DFT results

## SmFe2C2 [I4/mmm, tetragonal]
DFT-PBEsol results
remark: without LO-TO splitting
highest phonon wavenumber at q = 0 (without LO–TO splitting): 620 1/cm

## CoNiIn6 [P4/mmm, tetragonal]
PET-OMat-S (machine-learned potential) results
remark: without LO-TO splitting
highest phonon wavenumber at q = 0 (without LO–TO splitting): 159 1/cm

## TaAgGa2 [P4/mmm, tetragonal]
DFT-PBEsol results
remark: without LO-TO splitting
highest phonon wavenumber at q = 0 (without LO–TO splitting): 214 1/cm

## Ca3La6BC2Ga3 [C2/m, monoclinic]
MACE-MPA-0 (machine-learned potential) results
remark: without LO-TO splitting
highest phonon wavenumber at q = 0 (without LO–TO splitting): 371 1/cm

## Cs2N3Br [P4/mbm]
DFT-PBEsol results
remark: without LO-TO splitting
highest phonon wavenumber at q = 0 (without LO–TO splitting): 2160 1/cm

## TiV2W [Immm, orthorhombic]
DFT-PBEsol results
remark: without LO-TO splitting
highest phonon wavenumber at q = 0 (without LO–TO splitting): 289 1/cm

## LiIrF6 [R-3m, rhombohedral]
SevenNet-0 (machine-learned potential) results
remark: without LO-TO splitting
highest phonon wavenumber at q = 0 (without LO–TO splitting): 639 1/cm

## HfWMn4 [P-3m1]
MACE-MPA-0 (machine-learned potential) results
remark: without LO-TO splitting
highest phonon wavenumber at q = 0 (without LO–TO splitting): 271 1/cm

## La6InSe8 [Fm-3m]
DFT-PBEsol results
remark: without LO-TO splitting
highest phonon wavenumber at q = 0 (without LO–TO splitting): 185 1/cm

## C10H12Br2CuN4O2 [P-1], at 2 GPa
rVV10 results
remark: without LO-TO splitting
highest phonon wavenumber at q = 0 (without LO–TO splitting): 3143 1/cm

## Pt2Cu2Mn [R-3m, rhombohedral]
PET-OMat-S (machine-learned potential) results
remark: not the ground state; without LO-TO splitting
highest phonon wavenumber at q = 0 (without LO–TO splitting): 259 1/cm

## Ca2ZnSO6 [R-3, rhombohedral]
DFT-PBEsol results
remark: without LO-TO splitting
highest phonon wavenumber at q = 0 (without LO–TO splitting): 753 1/cm

## MnBSn [P21/m, monoclinic]
PET-OMat-S (machine-learned potential) results
remark: without LO-TO splitting
highest phonon wavenumber at q = 0 (without LO–TO splitting): 762 1/cm

## Ti5WCo4 [P4/mmm, tetragonal]
EAM (force field) results
remark: without LO-TO splitting
highest phonon wavenumber at q = 0 (without LO–TO splitting): 267 1/cm

## Y2MnZrS6 [R3]
PET-OMat-S (machine-learned potential) results
remark: without LO-TO splitting
highest phonon wavenumber at q = 0 (without LO–TO splitting): 329 1/cm

## Li2V2Se3S [P3m1, trigonal]
DFT-PBEsol results
remark: without LO-TO splitting
highest phonon wavenumber at q = 0 (without LO–TO splitting): 432 1/cm

## CoPtGa8 [Cmmm, orthorhombic]
PET-OMat-S (machine-learned potential) results
remark: without LO-TO splitting
highest phonon wavenumber at q = 0 (without LO–TO splitting): 239 1/cm

## YBiC3N6 [Cm]
PET-OMAD-S (machine-learned potential) results
remark: without LO-TO splitting
highest phonon wavenumber at q = 0 (without LO–TO splitting): 2039 1/cm

## LaCoAl6 [P4/mmm, tetragonal]
DFT-PBEsol results
remark: without LO-TO splitting
highest phonon wavenumber at q = 0 (without LO–TO splitting): 424 1/cm

## Hf5Zn4Al [P4/mmm]
DFT-PBEsol results
remark: without LO-TO splitting
highest phonon wavenumber at q = 0 (without LO–TO splitting): 287 1/cm

## Ti5Ru3 [Im-3m, cubic]
DFT-PBEsol results
remark: without LO-TO splitting
highest phonon wavenumber at q = 0 (without LO–TO splitting): 324 1/cm

## LaZnGe [P63/mmc, hexagonal]
WC results
remark: without LO-TO splitting
highest phonon wavenumber at q = 0 (without LO–TO splitting): 255 1/cm

## Co2NiCu3 [P3m1, trigonal]
EAM (force field) results
remark: without LO-TO splitting
highest phonon wavenumber at q = 0 (without LO–TO splitting): 293 1/cm

## HgZn7S7Se [P3m1, trigonal]
PET-MAD-S 1.6 (machine-learned potential) results
remark: without LO-TO splitting
highest phonon wavenumber at q = 0 (without LO–TO splitting): 339 1/cm